Compound & Symmetry & Case & Theory & Remark & Isotropic part of the ³⁵Cl hyperfine interaction [MHz] & A$_{aniso}$(³⁵Cl) (A∥ = A$_{iso}$ + 2A_aniso) [MHz] \\
\hline
α-Al2O3 & R-3c & Cl on O's site next to Y on Al's site, charge 0, spin 1/2, about C1 symmetry, nucleus: Cl with 3 Al at 2.12 to 2.24 Å and 1 Y at 2.44 Å, part of the defect, 2.44 Å from the atom with the most spin & HSE06 & this charge is never the stable one; the isotropic part lacks core polarization; in a test radical the isotropic part was over 25% off the all-electron value & 10.8 & -1.13 \\
4H-SiC & P6$_3$mc & chlorine at the carbon position adjacent to a nitrogen interstitial, 4H polytype, charge -1, spin 1/2, on the hexagonal site of C, about Cs symmetry, nucleus: Cl with 3 Si at 1.94 to 2.41 Å and 1 N at 2.16 Å, part of the defect, 1.94 Å from the atom with the most spin & DD-PBE0 on HSE06 geometries & the isotropic part lacks core polarization & 22.7 & 3.11 \\